formula	symmetry	case	theory	result
monoclinic Sn₂W₂Te₅Se₃	Pm, No. 6	-	DFT-HSE06	calculated Eg 0.00 eV
monoclinic BiVO₅	C2/c, No. 15	(001) plane strained biaxially by -0.75%	DFT (LDA)	calculated min. direct gap 0.773 eV
monoclinic Ir₂TaZr	Pm, No. 6	-	r2SCAN+SOC	DOS within ~0.2 eV of EF 0.549 states/eV per atom; average band velocity magnitude at EF 3.963 10⁵ m/s
monoclinic NbLa₂KO₆	C2/m, No. 12	-	DFT-r2SCAN	formation energy -3.30 eV per atom